1. monoclinic TlInSe (thallium indium selenide) (C2/m, #12), +1.5% biaxial strain in the (001) plane, other dimensions held: DFT (r2SCAN) density of states within about 0.2 eV of the Fermi level 0.134 states/eV per atom
2. orthorhombic FeCo2B4 (iron cobalt boride) (Immm, #71): DFT (r2SCAN) density of states within about 0.2 eV of the Fermi level 0.296 states/eV per atom, spin polarisation near the Fermi level 32.00 %, shear modulus (Hill average) 152.5 GPa, Young's modulus (Hill average) 386.8 GPa, largest spin moment on one atom 2.118 μB, Poisson's ratio (Hill average) 0.269
3. Au2GaSn2 (Cmc21), +2.4% uniaxial strain along [010]: DFT (PBEsol) density of states within about 0.2 eV of the Fermi level 0.265 states/eV per atom, energy relative to the unstrained cell 2.443 meV/atom, uniaxial stress, positive in tension 1.353 GPa
4. tetragonal Au5AgSb (gold silver antimonide) (P4/mmm, #123), -3% biaxial strain in the (100) plane: vdW-DF density of states within about 0.2 eV of the Fermi level 0.373 states/eV per atom, energy relative to the unstrained cell 8.127 meV/atom, mean in-plane stress, positive in tension -2.186 GPa